At the vdW-DF2 level, a neutral Cu self-interstitial (Cu_i) in As4CaCu8 in I4/m (26-atom host supercell) shows a density of states within about 0.4 eV of the Fermi energy of 0.273 states/eV per atom.
According to vdW-DF2, a (001) slab of BiLuO4 in P2/c (10.8 Å slab) has an IP of 7.51 eV.
At the HSE06 level, a (110) slab of AgLa5Zn4 in P4/mmm (5.3 Å slab) shows a calculated VBM–CBM gap of 0.00 eV.
At the PBEsol level, AlAuHf in P-62m (remark: without LO-TO splitting) shows a highest Γ-point phonon frequency of 338 cm^-1.
At the PBEsol level, a neutral missing Ni atom (VNi) in Co3NiP4 in Pm (relative to the pure elements, supercell of 32 atoms) shows a ΔEf of 1.19 eV.
At the r²SCAN+SOC level, AuIn4Sb in R-3m (remark: doubtful: it includes the strain energy of another functional's geometry) shows a heat of formation of -0.14 eV per atom.
At the HSE06 level, a neutral Ag-on-Rh antisite defect (AgRh) (site 2 of 3) in AgRh4Sn3Sr2 in P-4m2 (relative to the pure elements, supercell of 30 atoms) (remark: doubtful: it includes the strain energy of another functional's geometry) shows a ΔEf of 1.56 eV.
At the r2SCAN level, Tl3VSe4 in I-43m shows an a of 7.824 Å.
At the PET-OMat-S+D3(BJ) (machine-learned potential) level, In on the Cd site (InCd) in CdI4Pb in C2/m (sublattice concentration 1/6) shows a ΔE_sub of 0.51 eV.
According to r²SCAN+D3(BJ), Cd on the Mg site (CdMg) (next to 1 Ca and 11 Mg) in CaMg8 in I4/mmm (sublattice concentration 1/24) has a ΔE_sub of -0.30 eV.
At the HSE06 level, AgAlMg2Se4 in I-42m shows an average volume per atom of 25.5 Å³ per atom.
According to rev-vdW-DF2, a (110) slab of MoTaW2 in F-43m (9.0 Å slab) (remark: doubtful: it includes the strain energy of another functional's geometry) has a γ_surf of 3.35 J/m2.
According to SevenNet-l3i5 (machine-learned potential), Al4Co2Ni in R3m has a G_Hill of 43.19 GPa, a Young's modulus (Voigt–Reuss–Hill average) of 117.8 GPa, a C11 of 191.9 GPa, a C12 of 118.9 GPa, a C13 of 106.8 GPa and a C33 of 261.1 GPa.
According to LDA, Pb substituting for Sb (site 2 of 4) in a sheet of Sb4Se3Te3 (1 in 8) (remark: doubtful) has a net μ_spin per cell of 0.257 Bohr magnetons and a largest on-site spin moment of 0.037 Bohr magnetons.
At the HSE06 level, Ga4InO12Sc3 in C2/m shows a mixing enthalpy with respect to P63/mmc InGaO3 and P63/mmc ScGaO3 of 7.035 meV/atom.
At the HSE06 level, a (100) slab of perovskite rubidium copper trifluoride in I4/mcm (8.8 Å slab) shows a calculated VBM–CBM gap of 0.00 eV.
According to HSEsol, AlN3Ti2V2 in P63/mmc has a density of states within about 0.4 eV of the Fermi energy of 0.371 states/eV per atom.
According to HSE06, Sr2AsI in R-3m has a calculated widest gap in the density of states around EF of 2.206 eV and a calculated energy gap between occupied and unoccupied states of 2.206 eV.
According to r2SCAN, Ge3Ir12Sn in P-42m has a density of 18.66 g/cm^3, a mean nearest-neighbour distance of 2.535 Å, an a of 5.324 Å, a c lattice constant of 8.298 Å, an average nearest-neighbor distance around Ge (CN = 8) of 2.576 Å and an average nearest-neighbor distance around Sn (CN = 8) of 2.634 Å.
At the r2SCAN level, Zn on the Si site (ZnSi) in stishovite (silicon dioxide) (sublattice concentration 1/8) (remark: doubtful) shows a ΔE_sub of 8.20 eV.
At the r2SCAN level, a (100) slab of La2Ni2Sn in P4/mbm (11.2 Å slab) shows a γ_surf of 1.09 J/m2.
At the r2SCAN level, a sheet of InSb3S6 in Cmc21 (2 layers) shows an electron affinity of 4.33 eV.
According to r²SCAN+rVV10, a (001) slab of Cd2MgS3 in Immm (11.3 Å slab) (remark: doubtful: it includes the strain energy of another functional's geometry) has a γ_surf of 0.92 J/m2.
According to HSE03, a neutral missing Al atom (VAl) in AlCa2GeP in P21/m (30-atom host supercell) (remark: doubtful) has a net μ_spin per cell of 0.500 Bohr magnetons and a largest on-site spin moment of 0.123 Bohr magnetons.